DFT results

GaAl2AsSb2 (space group Pm), +2.25% shear strain between [010] and [100]
functional: PBE
hole mass (harmonic mean over directions): 0.262 m_e
energy relative to the unstrained cell: 1.751 meV/atom
shear stress: 0.893 GPa

trigonal HfZrSnO6 (space group P3m1), under 5 GPa pressure
functional: PBE
hole mass (harmonic mean over directions): 0.985 m_e

K2ClBr (space group R-3m), +1% biaxial strain in the (0001) plane, other dimensions held
functional: AM05
hole mass (harmonic mean over directions): 1.865 m_e
energy relative to the unstrained cell: 0.723 meV/atom
mean in-plane stress, positive in tension: 0.326 GPa

natrite (soda ash), ε_biax = +3% in the (001) plane
functional: PBEsol
remark: doubtful
hole mass (harmonic mean over directions): 3.512 m_e

pre-perovskite PTO (space group I4/m)
functional: r²SCAN
hole mass (harmonic mean over directions): 1.129 m_e

monoclinic Al2TaNbS8 (space group C2), ε_biax = -1.5% in the (001) plane
functional: RPBE
remark: doubtful
hole mass (harmonic mean over directions): 1.056 m_e

KYSn2O6 (space group I-42m)
functional: PBEsol
hole mass (harmonic mean over directions): 1.181 m_e

monoclinic sodium hydroxide, ε_biax = -2% in the (001) plane
functional: PBE+D4
remark: doubtful
hole mass (harmonic mean over directions): 1.345 m_e

monoclinic Cu2PbO2 (space group C2/c), ε_biax = -2.25% in the (001) plane
functional: revPBE+D3(BJ)
remark: doubtful
hole mass (harmonic mean over directions): 1.637 m_e

SrAl2HfO6 (space group R32), at 8 GPa
functional: r²SCAN
remark: doubtful
hole mass (harmonic mean over directions): 1.191 m_e

orthorhombic GeSiO4 (space group Cmmm), -1.6% strain applied along the [100] axis
functional: PBE+D3
hole mass (harmonic mean over directions): 1.340 m_e
energy relative to the unstrained cell: 3.395 meV/atom
uniaxial stress, positive in tension: -7.822 GPa

YLuO3 (space group P3m1), -1% biaxial strain in the (0001) plane
functional: SCAN
hole mass (harmonic mean over directions): 0.957 m_e